Calculations on MoCl4_ads on molybdenum (321) with r2SCAN+rVV10//rev-vdW-DF2 (remark: the same calculation in rev-vdW-DF2 missed its lab check on binding energies; some starts fell apart, so it may be short-lived) yield a ΔG_ads (harmonic approximation, 200 °C, 10 Pa) of -4.80 eV, a ΔG_ads (harmonic approximation, 300 °C, 10 Pa) of -4.52 eV and a ΔG_ads (harmonic approximation, 400 °C, 10 Pa) of -4.25 eV.